Computed values

## gas-phase dissociative electron attachment e⁻ + AsMe2(OiPr) → AsMe2 + OiPr⁻
CCSD(T)//ωB97X-D3(BJ) results
remark: not checked against measurements
thermochemical threshold energy at 0 K: 1.41 eV

## gaseous AsH2(NEtMe), name: (ethylmethylamino)arsine
G0W0@ωB97X-D3(BJ)//ωB97X-D3(BJ) results
binding energy of occupied level 7 (counted from the highest, with levels of like energy grouped): 14.1 eV
binding energy of occupied level 8 (counted from the highest, with levels of like energy grouped): 14.9 eV
binding energy of occupied level 9 (counted from the highest, with levels of like energy grouped): 15.8 eV
binding energy of occupied level 10 (counted from the highest, with levels of like energy grouped): 16.1 eV
binding energy of occupied level 11 (counted from the highest, with levels of like energy grouped): 18.7 eV

## a free-standing (-111) film of 6 cation layers cut from monoclinic (P21/c) HfO2, with 2 H2O taken up on each face, doped with 2 Gd for Hf and 1 O vacancy per 44 Å² cell, dopants in the second cation layer
r²SCAN+rVV10 results
remark: not checked against measurements; sensitive to the arrangement of H
change on doping in the vacuum-level step (face near the dopants minus far face): -0.35 eV

## Mn_5 on clean β-Mo2N(001)
PBEsol results
remark: the same calculation in r2SCAN+rVV10 missed its lab check; reactions weren't searched for, so a lower one may exist
energy of a form that breaks surface bonds, relative to the lowest intact form: -0.39 eV

## amorphous In2O3, O atom (bonded to 4 In; 3.50 Å from the defect) at an O vacancy (charge 0; the missing O was bonded to 4 In; nearest metals In at 1.9 Å, In at 2.0 Å, In at 2.4 Å, In at 2.5 Å and In at 3.6 Å)
LAK on r²SCAN geometries results
remark: such values missed their lab check; a learned potential made the glass; it may ionize in a larger cell
quadrupole coupling C_Q of ¹⁷O: -2.72 MHz

## monoclinic ZrO2, pair made of an Y substitutional on Zr and a La substitutional on Zr (Y_Zr–La_Zr), in its lowest form at each charge
HSE06 results
remark: the pair may not be bound; not checked against measurements
relaxation volume (charge -2, Fermi level at the valence band top): 20.7 Å³
relaxation volume (charge -2, Fermi level at the conduction band bottom): 21.8 Å³
slope of the formation energy with tensile biaxial strain in the (001) plane (charge -2, Fermi level at the valence band top): -418 meV/%
slope of the formation energy with tensile strain under uniaxial stress along [100] (charge -2, Fermi level at the valence band top): -177 meV/%

## amorphous InGaZnO4 slab bearing 6.9 OH per square nanometer of surface, band of the rock of CH3 bonded to Si (the higher in wavenumber of 2 such; 2 modes per cell) at the reacting site after the step O-H* + O-SiMe2(NMe2)* → (O)2SiMe2* + HNMe2 (earlier: SiMe2(NMe2)2 binds at O-H and loses NMe2 as HNMe2), 1.2 nm² cell
r²SCAN+rVV10 results
remark: such values missed their lab check in r2SCAN+rVV10; one small patch, and a learned potential made the glass; the product may have lower forms
harmonic wavenumber (intensity-weighted mean): 837 cm-1
harmonic wavenumber with D in place of H: 717 cm-1

## amorphous 4:1:1 indium-gallium-zinc oxide, O atom (bonded to 1 In and 2 Ga; 2.95 Å from the defect) at an O vacancy holding one H (charge +1; as H on metal; the missing O was bonded to 2 In, 1 Ga and 1 Zn; nearest metals Ga at 1.9 Å, In at 2.3 Å, Zn at 2.5 Å, In at 2.7 Å and In at 3.9 Å)
HSE06 on r²SCAN geometries results
remark: such values missed their lab check; a learned potential made the glass
quadrupole coupling C_Q of ¹⁷O: 6.14 MHz

## gaseous PdH, name: palladium monohydride
binary-encounter-Bethe (BEB) theory on G0W0 levels//ωB97X-D3(BJ) results
remark: not checked against measurements
total electron-impact ionization cross section at 10 eV: 0.232 Å²
total electron-impact ionization cross section at 12 eV: 1.02 Å²
total electron-impact ionization cross section at 15 eV: 2.30 Å²
total electron-impact ionization cross section at 20 eV: 3.97 Å²
total electron-impact ionization cross section at 30 eV: 5.93 Å²
total electron-impact ionization cross section at 50 eV: 7.34 Å²

## aqueous conversion of [Cu(C6H5N3)2(H2O)4]²⁺ (octahedral, doublet, ligand bound by 2 ring N, protonated at ring N ×2) to [Cu(C6H5N3)2(H2O)2]²⁺ (square planar, doublet, ligand bound by 2 ring N, protonated at ring N ×2), balanced by liquid water; ligand, in any protonation state: benzotriazole
PBE0-D3(BJ)/SMD//B3LYP-D4 with no outer waters results
remark: not checked against measurements
standard Gibbs energy change at 25 °C: 10.1 kJ/mol

## aqueous Ge–Ge hydrolysis of the germanium model cluster GeF3–GeH3, 3 further explicit waters, in pure water, associative path
ωB97M-V/SMD//B3LYP-D4 results
remark: this method missed its lab check
electronic energy of the product complex relative to the separated reactants: -21.5 kJ/mol

## α-quartz SiO2, Tc substitutional on Si (Tc_Si), net spin 1 μB at charge +2 and 2 μB at charge +1
DD-r²SCAN results
remark: such barriers missed their lab check, and real ones can be far lower
classical capture barrier from the configuration-coordinate curves (hole capture at charge +1): 0.06 eV
Marcus capture barrier (hole capture at charge +1): 0.03 eV

## amorphous Ga-Zn oxide (Ga:Zn = 1:1), O atom (bonded to 2 Ga and 2 Zn at 1.85 to 2.21 Å), defect-free, quenched sample 7
LAK on r²SCAN geometries results
remark: such values missed their lab check; a learned potential made the glass
quadrupole coupling C_Q of ¹⁷O: 3.51 MHz

## amorphous HfO2 with 6.7 OH per nm², band of the bend of OH bonded to two Hf (the highest in wavenumber of 4 such; one mode per cell) at the reacting site before the step O-H* + HfCl4 → O-HfCl3* + HCl, 1.2 nm² cell
r²SCAN+rVV10 results
remark: such values missed their lab check in r2SCAN+rVV10; one small patch, and a learned potential made the glass
harmonic wavenumber: 929 cm-1
harmonic wavenumber with D in place of H: 690 cm-1

## bare GaN(10-10), O atom (bonded to C, and to Ga of the surface) of intact adsorbed HCOOH, coverage 1.01 per nm²
r²SCAN+rVV10 results
remark: at best metastable, as a reacted form is lower
bond length O-C: 1.40 Å
bond length O-Ga (to the surface): 1.86 Å
height above the adsorbate-free surface's top heavy atom: 1.7 Å

## interstitial C near the interface of nitrided SiO2 on the polar faces of 4H-SiC, 0.6 Å into the amorphous SiO2 from interface 2, the C face, (000-1), of 4H-SiC against nitrided SiO2, bonded to 2 C at charge +2, bonded to 1 C + 3 Si at charge -2
HSE06 results
remark: one site in one model; one charge is only metastable; includes a wider rearrangement of the stack; the defect moves or rebonds away from this site; not converged with the cell's size; its depth differs with its charge; this method missed its lab check; includes rebonding
vertical level above valence band of 4H-SiC (charge +2 to +1): 1.62 eV
relaxation energy after the vertical transition (charge +2 to +1): 3.04 eV
mass-weighted displacement ΔQ between the charge states (+2/+1): 16.4 amu^½ Å